Within r2SCAN + SOC, Mg3As2 (P42/nmc) is found to have a bandgap (r2SCAN, SOC included) of 1.63 eV. Measurements on Mg3As2 (cubic, Ia-3) find a band gap of 2.6 eV.
Within r2SCAN + SOC, MgCd3Te4 (No. 38) is found to have a bandgap (r2SCAN, SOC included) of 1.33 eV.
Within r2SCAN + SOC, YAgTe2O8 (No. 82) is found to have a bandgap (r2SCAN, SOC included) of 0.82 eV.
Within r2SCAN + SOC, Li6CdI8 (No. 225) is found to have a bandgap (r2SCAN, SOC included) of 2.49 eV.
Within r2SCAN + SOC, NbSbO5 (C2/c) is found to have a bandgap (r2SCAN, SOC included) of 2.73 eV.
BaCa(SO4)2 (No. 164) was studied in r2SCAN + SOC, where its bandgap (r2SCAN, SOC included) equals 6.01 eV.
CH3NH3SnBr3 (Pm) was studied in r2SCAN + SOC, where its bandgap (r2SCAN, SOC included) equals 0.76 eV.
C3H5ClN2O (No. 14) was studied in r2SCAN + SOC, where its bandgap (r2SCAN, SOC included) equals 4.72 eV.
Within r2SCAN + SOC, Fr2CuH3 (No. 15) is found to have a bandgap (r2SCAN, SOC included) of 1.41 eV.
(NO2)PF6 (No. 65) was studied in r2SCAN + SOC, where its bandgap (r2SCAN, SOC included) equals 3.76 eV.
Within r2SCAN + SOC, Cs4CdZnPb2 (C2/m) is found to have a bandgap (r2SCAN, SOC included) of 0.62 eV.
Within r2SCAN + SOC, LiCeBiS4 (Imma) is found to have a bandgap (r2SCAN, SOC included) of 0.75 eV.
Cs6PbBr8 (No. 148) was studied in r2SCAN + SOC, where its bandgap (r2SCAN, SOC included) equals 3.62 eV.
Within r2SCAN + SOC, BaSI (No. 12) is found to have a bandgap (r2SCAN, SOC included) of 1.50 eV.
SrReN3 (C2/c) was studied in r2SCAN + SOC, where its bandgap (r2SCAN, SOC included) equals 2.29 eV.
Within r2SCAN + SOC, Ba2AuScO6 (Fm-3m) is found to have a bandgap (r2SCAN, SOC included) of 1.66 eV.